According to PBEsol on HSE06 geometries, Os on Zr's site in monoclinic ZrO2 [P21/c] (charge +1, spin 3/2, about C1 symmetry, nucleus: O with 1 Os at 2.04 Å and 3 Zr at 2.23 to 2.52 Å, 2.04 Å from the atom with the most spin) has an isotropic ¹⁷O hyperfine coupling a of -1.70 MHz, an axial ¹⁷O hyperfine coupling b (A∥ = a + 2b) of 3.34 MHz, a quadrupole coupling eQVzz/h of ¹⁷O of -3.24 MHz and a net spin on the atom (in its Voronoi cell) of 0.133 electrons.